crystal; system; method; remark; sum of the net Bader charges of the molecule's atoms [e]; largest bond distance within the molecule [Å]; Δr_max of the host atoms [Å]; ΔE_strain of the amorphous host [eV]
amorphous GeS2 network; one NH3 molecule, at one cell's bottleneck, in a ring of 11 Ge and 11 S atoms, centred 2.4 Å from the nearest atom of the undisturbed glass, closest contact H to S 2.24 Å, at the transition state; r2SCAN+rVV10; "a learned potential made the glass; the barrier is only a lower bound for its path; a lower path may be missing"; -0.02; 1.019; 0.74; 0.43